Computed values

Formula, Symmetry, Case, Method, Ionization potential [eV]
WMoSSe3, "P2/m, No. 10", "nanosheet, 2 layers", HISS, 6.02
Rb2LiCrBr6 (10-10), "P-3m1, No. 164", 18.9 Å film, MS1, 5.94
Cs3TaO4 (100), "I-42m, No. 121", 6.1 Å film, r²SCAN+D3(BJ)-ATM, 4.03
SrPtH4 (001), "Immm, No. 71", 7.0 Å film, HSE, 6.81
Na2ZrSe3, C2/m, "(010) surface, 17.9 Å film", mBEEF, 6.09
CsRb4Br5 (100), "I4/mmm, No. 139", 9.8 Å film, optB88-vdW, 5.55
CsInBiH, P3m1, "(11-20) surface, 7.1 Å film", MVS, 3.81
MgMnF4, C2/c, "(001) surface, 5.5 Å film", HSE, 7.32
Ag2CdSiTe4, I-42m, "(100) surface, 12.5 Å film", MS-PBEl, 5.51
RbSbO2 (001), "C2/c, No. 15", 7.0 Å film, GGA-PBEsol, 4.40
BaSr3S4 (110), "P4/mmm, No. 123", 15.2 Å film, r²SCAN, 4.52
BiInO3, Pnma, "(001) surface, 8.4 Å film", r²SCAN+rVV10, 5.49